We ran LAK on r²SCAN geometries on an O atom (bonded to 3 In and 1 Zn at 2.08 to 2.27 Å) in low-density a-InGaZnO4 model with ρ = 5.24 g·cm⁻³ (quenched sample no. 6, free of defects) (remark: such values missed their lab check; a learned potential made the glass) and found that its quadrupole coupling C_Q of ¹⁷O is -2.15 MHz.